First-principles data

At the r²SCAN + T-matrix and Boltzmann transport level, Se-site Si (SiSe) in zinc selenide (ZnSe) (neutral charge state, spin moment 2 μB, defect density 1×10²⁰ cm⁻³) (remark: this method missed its lab check; leaves out scattering by the defect's spin or reorientation; rough, as its electronic state depends on the k-points) shows a lattice thermal conductivity κL at 200 K of 12.2 W/m·K, a lattice thermal conductivity κL at 400 K of 7.23 W/m·K and a lattice thermal conductivity κL at 600 K of 5.06 W/m·K.
At the r²SCAN + T-matrix and Boltzmann transport level, interstitial B (B_i) in indium arsenide (InAs) (1×10²⁰ cm⁻³ of defects in the +1 charge state, neglecting phonon-carrier scattering) (remark: this method missed its lab check on dopants that give free carriers; the defect's scattering is probably a little low; the host's gap nearly or wholly closes in this functional) shows a lattice thermal conductivity κL at 200 K of 14.3 W/m·K, a lattice thermal conductivity κL at 400 K of 8.20 W/m·K and a lattice thermal conductivity κL at 600 K of 5.76 W/m·K.
According to PBEsol (partly with r²SCAN force constants) + T-matrix and Boltzmann transport, Ge-site W (WGe) in rutile germanium dioxide (1×10²⁰ defects per cm³ in the +1 charge state, 1 unpaired spin each, without phonon-carrier scattering, isotropic average) (remark: the same calculation in r2SCAN missed its lab check on dopants that give free carriers; the defect's scattering is probably a little low; leaves out scattering by the defect's spin or reorientation) has a lattice thermal conductivity κL at 200 K of 52.8 W/m·K, a lattice thermal conductivity κL at 400 K of 25.7 W/m·K and a lattice thermal conductivity κL at 600 K of 17.1 W/m·K.
According to r²SCAN + T-matrix and Boltzmann transport, Zn-site Co (CoZn) in indium gallium zinc oxide (ZnInGaO4) [R3m] (ordered structure, charge state +1, 4 unpaired electrons, phonon-carrier scattering neglected, defect concentration 1×10²⁰ cm⁻³, directionally averaged) (remark: this method missed its lab check on dopants that give free carriers; the defect's scattering is probably a little low; leaves out scattering by the defect's spin or reorientation; the change in the bonds probably reaches beyond the atoms calculated; the real, disordered material conducts heat much less well) has a lattice thermal conductivity κL at 200 K of 37.8 W/m·K, a lattice thermal conductivity κL at 400 K of 15.9 W/m·K and a lattice thermal conductivity κL at 600 K of 10.0 W/m·K.
At the r²SCAN + T-matrix and Boltzmann transport level, In-site Ni (NiIn) in indium phosphide (InP) (defect charge -1, spin moment 2 μB, concentration 1·10²⁰ cm⁻³, neglecting scattering by free electrons and holes) (remark: this method missed its lab check on dopants that give free carriers; the defect's scattering is probably a little low; leaves out scattering by the defect's spin or reorientation) shows a lattice thermal conductivity κL at 200 K of 22.8 W/m·K, a lattice thermal conductivity κL at 400 K of 14.3 W/m·K and a lattice thermal conductivity κL at 600 K of 10.6 W/m·K.
At the PBEsol (partly with r²SCAN force constants) + T-matrix and Boltzmann transport level, N-site As (AsN) in beta-silicon nitride [P6_3/m] (Wyckoff 6h (N), charge -2, As off-centre, without free-carrier scattering, 1e20 cm⁻³ defects, averaged over crystal directions) (remark: the same calculation in r2SCAN missed its lab check on dopants that give free carriers; the defect's scattering is probably a little low; may not be converged in the phonon mesh; this method makes the pure crystal's conductivity far too high) shows a lattice thermal conductivity κL at 200 K of 70.4 W/m·K, a lattice thermal conductivity κL at 400 K of 42.6 W/m·K and a lattice thermal conductivity κL at 600 K of 32.3 W/m·K.
According to r²SCAN + T-matrix and Boltzmann transport, Ga-site Mn (MnGa) in α-gallium oxide (q = +1, S = 3/2, n_def = 1×10²⁰ cm⁻³, without phonon–carrier scattering, orientational average) (remark: this method missed its lab check on dopants that give free carriers; the defect's scattering is probably a little low; leaves out scattering by the defect's spin or reorientation) has a lattice thermal conductivity κL at 200 K of 26.6 W/m·K, a lattice thermal conductivity κL at 400 K of 11.4 W/m·K and a lattice thermal conductivity κL at 600 K of 7.41 W/m·K.
At the HSE06 (partly with r²SCAN force constants) + T-matrix and Boltzmann transport level, potassium replacing zinc in zincite (zinc oxide) (-1 charge state, 1 × 10²⁰ defects per cm³, excluding scattering by free carriers, isotropic average) (remark: the same calculation in r2SCAN missed its lab check on dopants that give free carriers; the defect's scattering is probably a little low) shows a lattice thermal conductivity κL at 200 K of 51.0 W/m·K, a lattice thermal conductivity κL at 400 K of 26.1 W/m·K and a lattice thermal conductivity κL at 600 K of 17.3 W/m·K.
At the r²SCAN + T-matrix and Boltzmann transport level, C-site Cl (ClC) in 4H-silicon carbide (4H, hex. C site, net charge -1, 1E+20 defects/cc, excl. free-carrier scattering, orientation avg.) (remark: this method missed its lab check on dopants that give free carriers; the defect's scattering is probably a little low) shows a lattice thermal conductivity κL at 200 K of 399 W/m·K, a lattice thermal conductivity κL at 400 K of 150 W/m·K and a lattice thermal conductivity κL at 600 K of 98.7 W/m·K.
According to HSE06 (partly with r²SCAN force constants) + T-matrix and Boltzmann transport, interstitial Co (Co_i) in aluminum nitride (AlN) (q = +1, S = 2/2, n_def = 1×10²⁰ cm⁻³, without phonon–carrier scattering, orientational average) (remark: the same calculation in r2SCAN missed its lab check on dopants that give free carriers; the defect's scattering is probably a little low; leaves out scattering by the defect's spin or reorientation) has a lattice thermal conductivity κL at 200 K of 231 W/m·K, a lattice thermal conductivity κL at 400 K of 121 W/m·K and a lattice thermal conductivity κL at 600 K of 85.0 W/m·K.
At the PBEsol (partly with r²SCAN force constants) + T-matrix and Boltzmann transport level, a substitutional Ni atom (NiC) in diamond (carbon) (1×10²⁰ cm⁻³ of defects in the +2 charge state, neglecting phonon-carrier scattering) (remark: the same calculation in r2SCAN missed its lab check on dopants that give free carriers; from a small supercell, whose images affect the defect strongly) shows a lattice thermal conductivity κL at 200 K of 979 W/m·K, a lattice thermal conductivity κL at 400 K of 519 W/m·K and a lattice thermal conductivity κL at 600 K of 434 W/m·K.